amorphous Ga-Zn oxide (Ga:Zn = 5:1), O atom (bonded to 3 Ga; 2.95 Å from the defect) at interstitial H (charge -1; as H on metal; nearest metals Ga at 1.5 Å, Zn at 2.2 Å, Ga at 2.7 Å, Ga at 3.0 Å and Ga at 3.3 Å) / DFT (r2SCAN) (remark: not checked against measurements; a learned potential made the glass; usually not the lowest form at this charge; includes a lasting rearrangement of the glass; without the cell's charged background, about 0.2 eV higher per unit of positive charge; with the core hole its sign may differ) / initial-state ΔBE(O 1s) vs. the O mean in the defect-free film: -0.28 eV / initial-state O 1s core-level binding energy shift relative to the same atom in the defect-free structure: -0.07 eV
amorphous In-Ga oxide (In:Ga = 1:2), O atom (neighbours Ga at 1.82 Å (which has 4 O), Ga at 1.84 Å (4 O); 3.78 Å from the defect) at an O vacancy (charge 0; the missing O was bonded to 2 In and 1 Ga; nearest metals In at 1.6 Å, Ga at 1.8 Å, In at 2.7 Å, Ga at 3.0 Å and Ga at 3.3 Å) / DFT (r2SCAN) (remark: not checked against measurements; a learned potential made the glass; with the core hole its sign may differ) / initial-state ΔBE(O 1s) vs. the O mean in the defect-free film: -0.14 eV / initial-state O 1s core-level binding energy shift relative to the same atom in the defect-free structure: -0.46 eV
amorphous In-Ga-Zn oxide (In:Ga:Zn = 3:1:1), O atom (bonded to 4 In; to 3 In and 1 Ga without the defect; 2.18 Å from the defect) at an O vacancy with one H 2.8 Å away (charge -1; as H on metal; the missing O was bonded to 3 In and 1 Ga; the metals nearest to the vacant site are Ga at 1.4 Å, In at 2.0 Å, In at 2.5 Å, In at 3.6 Å and Ga at 3.9 Å) / DFT (r2SCAN) (remark: not checked against measurements; a learned potential made the glass; metals trap two of the electrons, and in HSE06 such forms are almost never as stable as charge +1; without the cell's charged background, about 0.2 eV higher per unit of positive charge; with the core hole its sign may differ) / initial-state ΔBE(O 1s) vs. the O mean in the defect-free film: -0.25 eV / initial-state O 1s core-level binding energy shift relative to the same atom in the defect-free structure: -0.24 eV
a-In–Ga–Zn–O with cation ratio In:Ga:Zn = 1:3:2, O atom (bonded to 2 Ga and 1 Zn; 2.96 Å from the defect) at interstitial H (charge -1; as H on metal; nearest metals Zn at 1.8 Å, In at 2.0 Å, Zn at 2.0 Å, Ga at 3.1 Å and Zn at 3.6 Å) / DFT (r2SCAN) (remark: not checked against measurements; a learned potential made the glass; usually not the lowest form at this charge; includes a lasting rearrangement of the glass; without the cell's charged background, about 0.2 eV higher per unit of positive charge; with the core hole its sign may differ) / initial-state ΔBE(O 1s) vs. the O mean in the defect-free film: 0.17 eV / initial-state O 1s core-level binding energy shift relative to the same atom in the defect-free structure: 0.08 eV
melt-quenched amorphous InGaZnO<sub>4</sub> (quench rate 3 K/ps), O atom (neighbours Ga at 1.87 Å (which has 3 O), Ga at 1.89 Å (4 O), Zn at 2.05 Å (4 O); 2.21 Å from the defect) at an O vacancy holding one H (charge -1; as H on metal; the missing O was bonded to 1 In, 1 Ga and 1 Zn; nearest metals Zn at 1.7 Å, In at 2.0 Å, Ga at 2.6 Å, Ga at 3.4 Å and Ga at 3.6 Å) / DFT (r2SCAN) (remark: not checked against measurements; a learned potential made the glass; metals trap two of the electrons, and in HSE06 such forms are almost never as stable as charge +1; without the cell's charged background, about 0.2 eV higher per unit of positive charge; with the core hole its sign may differ) / initial-state ΔBE(O 1s) vs. the O mean in the defect-free film: -0.15 eV / initial-state O 1s core-level binding energy shift relative to the same atom in the defect-free structure: -0.62 eV
In<sub>2</sub>O<sub>3</sub> in the amorphous phase, O atom (bonded to 4 In; 3.19 Å from the defect) at an O vacancy holding one H (charge +1; as H on metal; the missing O was bonded to 4 In; nearest metals In at 2.3 Å, In at 2.4 Å, In at 2.5 Å, In at 2.5 Å and In at 3.0 Å) / DFT (r2SCAN) (remark: not checked against measurements; a learned potential made the glass; without the cell's charged background, about 0.2 eV higher per unit of positive charge; with the core hole its sign may differ) / initial-state ΔBE(O 1s) vs. the O mean in the defect-free film: -0.12 eV / initial-state O 1s core-level binding energy shift relative to the same atom in the defect-free structure: -0.02 eV
a-In–Ga–Zn–O with cation ratio In:Ga:Zn = 3:2:1, O atom (bonded to 1 In, 1 Ga and 1 Zn; 3.78 Å from the defect) at interstitial H (charge -1; as H on metal; nearest metals In at 1.8 Å, Ga at 2.5 Å, Zn at 2.7 Å, In at 3.0 Å and Ga at 3.1 Å) / DFT (r2SCAN) (remark: not checked against measurements; a learned potential made the glass; usually not the lowest form at this charge; without the cell's charged background, about 0.2 eV higher per unit of positive charge; with the core hole its sign may differ) / initial-state ΔBE(O 1s) vs. the O mean in the defect-free film: -0.27 eV / initial-state O 1s core-level binding energy shift relative to the same atom in the defect-free structure: 0.05 eV
a-In–Ga–Zn–O with cation ratio In:Ga:Zn = 2:3:1, O atom (neighbours Ga at 1.81 Å (which has 4 O), Ga at 1.87 Å (4 O), Zn at 1.92 Å (4 O); 2.65 Å from the defect) at an O vacancy (charge 0; the missing O was bonded to 1 In, 2 Ga and 1 Zn; nearest metals In at 1.6 Å, Ga at 1.7 Å, Ga at 2.3 Å, Zn at 2.8 Å and Ga at 3.4 Å) / DFT (r2SCAN) (remark: not checked against measurements; a learned potential made the glass; with the core hole its sign may differ) / initial-state ΔBE(O 1s) vs. the O mean in the defect-free film: 0.51 eV / initial-state O 1s core-level binding energy shift relative to the same atom in the defect-free structure: 0.41 eV